{"compound": "amorphous InGaZnO4 of low density (5.53 g/cm³)", "system": "O atom (neighbours Ga at 1.77 Å (which has 3 O), In at 2.18 Å (5 O), In at 2.21 Å (5 O); 2.66 Å from the defect) at an O vacancy (charge +2; the missing O was bonded to 1 In, 1 Ga and 2 Zn; nearest metals Ga at 2.4 Å, In at 2.5 Å, Zn at 2.5 Å, Zn at 2.8 Å and Ga at 3.2 Å)", "method": "DFT-r2SCAN", "remark": "such values missed their lab check; a learned potential made the glass", "quadrupole coupling C_Q of ¹⁷O [MHz]": 6.96, "field-gradient asymmetry η": 0.04}